Calculated properties

compound, case, functional, remark, QCC C_Q for In-115 [MHz], ηQ
amorphous InGaZnO4, "In atom (bonded to 5 O; 2.52 Å from the defect) at interstitial H (charge +1; as a hydroxyl; nearest metals In at 2.3 Å, Ga at 2.4 Å, In at 2.5 Å, Ga at 2.6 Å and Ga at 2.9 Å)", DFT-r2SCAN, "such values missed their lab check, which had only other elements; a learned potential made the glass", 99, 0.70